{"formula": "InHfTe2", "sg": "No. 164", "xc": "r2SCAN+rVV10", "shear modulus [GPa]": 20.3, "Young's modulus [GPa]": 51.8, "Poisson ratio": 0.27, "density [g/cm³]": 7.75, "hydrostatic bulk modulus [GPa]": 38.0, "universal anisotropy index": 0.44}
{"formula": "LaSc2Ag2In2", "sg": "R-3m", "xc": "DFT (r2SCAN)", "shear modulus [GPa]": 32.9, "Young's modulus [GPa]": 84.0, "Poisson ratio": 0.27, "density [g/cm³]": 6.59, "hydrostatic bulk modulus [GPa]": 60.5, "universal anisotropy index": 1.9}